DFT results

PBEsol ΔSCF on r²SCAN+rVV10 geometries predicts that a surface Ge atom (bonded to H and 2 Ge, and to Mo of the adsorbate; 0.1 Å above the adsorbate-free surface's top heavy atom) beside reacted MoO2Cl2 (inserted into a surface Ge-Ge bond) on Ge(100)-(2×1), with one H on each dimer atom (coverage 0.78 per nm²) (remark: its lab check passed, but had no case like this; a 3p hole stands in for the 3d one; other products may be lower) has a core-level Ge 3d5/2 binding energy (from the vacuum level of the adsorbate-free surface, calibrated to one measured line) of 33.64 eV and a core-level Ge 3d5/2 binding-energy shift (relative to the substrate's own line) of -0.07 eV.
PBEsol ΔSCF on r²SCAN+rVV10 geometries predicts that a surface Ge atom (bonded to Si and 2 Ge, and to Mo of the adsorbate; 0.5 Å below the adsorbate-free surface's top heavy atom) beside intact adsorbed MoO2Cl2 on pristine Si0.5Ge0.5(100) with buckled dimers in a p(2×2) arrangement (surface coverage 0.82 nm⁻²) (remark: its lab check passed, but had no case like this; one random arrangement of the alloy; a 3p hole stands in for the 3d one; at best metastable, as a reacted form is lower) has a core-level Ge 3d5/2 binding energy (from the vacuum level of the adsorbate-free surface, calibrated to one measured line) of 33.85 eV and a core-level Ge 3d5/2 binding-energy shift (relative to the substrate's own line) of -0.08 eV.
HSE06 ΔSCF on r²SCAN+rVV10 geometries predicts that a Ge atom (in C8H24GeO2SbSi2; bonded to 2 O and Sb, and to O of the surface) of the adsorbed product of the step O-Ge(OMe)3* + Sb(SiMe3)3 → O-Ge(OMe)2(Sb(SiMe3)2)* + SiMe3(OMe) (earlier: Ge(OMe)4 binds at O-H and loses OMe as MeOH) on (101) surface of α-cristobalite SiO2 with a single-silanol density of 4.9 nm⁻² (surface coverage 0.61 nm⁻²) (remark: its lab check passed, but had no case like this; a 3p hole stands in for the 3d one; the product may have lower forms; less sure, as electrons probably drifted into a level that the hole pulls down) has a core-level Ge 3d5/2 binding energy (from the vacuum level of the adsorbate-free surface, calibrated to one measured line) of 37.10 eV.